1. InGa$_{2}$P$_{3}$ in P3m1, #156, (11$\bar{2}$0) surface, 5.9 Å film: PBEsol+D3 (remark: doubtful: it includes the strain energy of another functional's geometry) surface energy σ 0.97 J m⁻²
2. wurtzite ZnSe in P63mc, (11-20) surface, 11.9 Å film: PBE+D3(BJ) surface energy σ 0.56 J m⁻²; vs measured: ZnSe (F-43m): surface energy 0.6 J/m² ((110) face, fracture energy, fracture experiments)
3. titanium monosulfide (TiS) in P$\bar{6}$m2, #187, (11$\bar{2}$0) surface, 4.9 Å film: BLYP (remark: doubtful: it includes the strain energy of another functional's geometry) surface energy σ 1.00 J m⁻²
4. rutile titanium dioxide, (001) surface, 11.7 Å film: LDA surface energy σ 1.56 J m⁻²; vs measured: TiO2 (rutile, P42/mnm): mean surface energy 2.2 J/m² (anhydrous surface)
5. RbBSe$_{3}$ in P2$_{1}$/c, #14, (010) surface, 12.3 Å film: PBE (remark: doubtful: it includes the strain energy of another functional's geometry) surface energy σ 0.08 J m⁻²
6. ZrTiO4 in Pmn21, (100) surface, 3.9 Å film: MACE-MPA-0 (machine-learned potential) surface energy σ 0.44 J m⁻²
7. gallium arsenide (GaAs) in R$\bar{3}$m, #166, (0001) surface, 13.3 Å film: PBEsol+D3 (remark: doubtful: it includes the strain energy of another functional's geometry) surface energy σ 1.40 J m⁻²; vs measured: GaAs (F-43m): surface energy 0.76 J/m² (single crystal, (110) face, double cantilever beam)
8. zinc-blende beryllium sulfide in F$\bar{4}$3m, #216, (110) surface, 5.2 Å film: PBE surface energy σ 0.66 J m⁻²